Simulation summary

compound  symmetry  case  functional  remark  result
monoclinic HfTiO4(001) slab  P2/c  7.6-Å-thick slab  GGA-PBE  doubtful: it includes the strain energy of another functional's geometry  surface energy 1.02 J m-2
SnTe2  I41/amd  neutral Sn-on-Te antisite, 24-atom cell  r2SCAN+rVV10  -  N(E) within ~0.4 eV of E_F 0.438 states/eV per atom